Calculated properties

Cd5 Mg1 Te6 [P-4m2], Te-site As (AsTe) (site 1 of 3), 1 in 12 / HSE06 (remark: doubtful: it includes the strain energy of another functional's geometry) / energy of substitution 2.00 eV
MnFe2PdNi2, (110) film, about 7 Å thick (on the ordered crystal's own axes) / HSE06 / magnetic moment per atom 2.05 μB/atom
YbSn3 [Pm-3m], (111) surface, 5.3 Å film / BEEF-vdW (remark: doubtful: it includes the strain energy of another functional's geometry) / surface energy γ 0.53 J/m2
Al3GaSe3S2 [Cm] / r2SCAN (remark: doubtful: the cell and its end members may not have kept one structure) / mixing enthalpy with respect to C2/m Al4Se3S2 and C2/m Ga4Se3S2 -23.16 meV per atom
Au1 In1 Pd2 Sn2(10-10) [P-3m1], 4.0 Å film / PBEsol / vacuum work function 4.34 eV
Ag1 Au2 Mn1 [I-4m2], Ag-site Pd (PdAg), 1 in 9 / PET-OMat-S (machine-learned potential) / energy of substitution -0.62 eV
Ti2SiGe3 [C2] / r2SCAN / near-Fermi-level density of states (DOS, window half-width ≈ 0.4 eV) 0.340 states/eV per atom / mixing enthalpy with respect to Fddd TiSi2 and Fddd TiGe2 18.10 meV per atom
Bi1 P1 Sc2(11-20) [R3m], 7.4 Å film / MS0 (remark: doubtful: it includes the strain energy of another functional's geometry) / surface energy γ 1.12 J/m2
AuAg4In [P3m1] / PBEsol / theoretical E_gap 0.00 eV
Nb2Pt3S8Se2 [P-3m1] / HSE06+D3(BJ) / near-Fermi-level density of states (DOS, window half-width ≈ 0.4 eV) 0.259 states/eV per atom
Au2 Pd1 Sn6(100) [C2/m], 10.1 Å film / r2SCAN / surface energy γ 0.68 J/m2
As1 Ca1 Zn1 [C2/m] / PET-MAD-S 1.6 (machine-learned potential) / V/N 22.7 Å3/atom
Ir1 Mg2 Zn2(001) [C2/c], 13.2 Å film / HSE06 / vacuum work function 3.63 eV
Ba1 Ni1 O2(100) [Cmcm], 14.1 Å film / HSE06 / CBM depth below vacuum 2.69 eV
Ca1 Se4 Y2 [P2/m], Se-site P (PSe) (5-fold site), 1 in 16 / PBEsol (remark: doubtful) / energy of substitution 2.50 eV
In4 Ir1 Rh2(10-11) [R-3m], 11.5 Å film / optB88-vdW (remark: doubtful: it includes the strain energy of another functional's geometry) / surface energy γ 1.37 J/m2